Simulation summary

* ordered Mg₀.₅Zn₀.₅O [P4̄m2], under uniaxial strain of -2% in the [001] direction: DFT-r2SCAN a 3.267 Å, unit-cell edge length c 4.412 Å, mass per unit volume 4.292 g cm⁻³, ⟨dNN⟩ 1.966 Å, shortest Mg–neighbor distance in the first coordination shell 1.961 Å, distance from Mg to its farthest first-shell neighbor 1.961 Å
* SnAl₂GaLa₂ [Amm2]: DFT-r2SCAN a 8.982 Å, lattice parameter b 4.458 Å, unit-cell edge length c 7.736 Å, mass per unit volume 5.577 g cm⁻³, ⟨dNN⟩ 2.842 Å, average distance d_avg from Sn to the 3 nearest atoms 2.576 Å
* Cs2AuBr [Fm-3m]: DFT-PBEsol a 8.442 Å, mass per unit volume 5.991 g cm⁻³, ⟨dNN⟩ 3.656 Å
* Ta₂ZnN₄ [Fd3̄m]: DFT-r2SCAN a 8.728 Å, mass per unit volume 9.655 g cm⁻³, ⟨dNN⟩ 2.065 Å
* Ge₃O₄ [P2₁/c], under uniaxial strain of -0.75% in the [001] direction: r2SCAN+rVV10 a 7.519 Å, lattice parameter b 4.509 Å, unit-cell edge length c 5.268 Å, mass per unit volume 5.257 g cm⁻³, ⟨dNN⟩ 1.883 Å, shortest Ge–neighbor distance in the first coordination shell 1.877 Å
* InAg₃Ba [I4mm]: DFT-r2SCAN a 5.071 Å, unit-cell edge length c 10.18 Å, mass per unit volume 7.301 g cm⁻³, ⟨dNN⟩ 2.931 Å
* ordered Cd₀.₅Hg₀.₅S [P4̄m2], under 2 GPa: DFT-HSE06 a 4.136 Å, unit-cell edge length c 11.66 Å, mass per unit volume 6.279 g cm⁻³, ⟨dNN⟩ 2.528 Å, shortest Cd–neighbor distance in the first coordination shell 2.522 Å, distance from Cd to its farthest first-shell neighbor 2.524 Å
* MgHfIrGa [F-43m]: DFT-HSE06 a 4.505 Å, unit-cell edge length c 6.372 Å, mass per unit volume 11.93 g cm⁻³, ⟨dNN⟩ 2.759 Å, average distance d_avg from Ga to the 8 nearest atoms 2.759 Å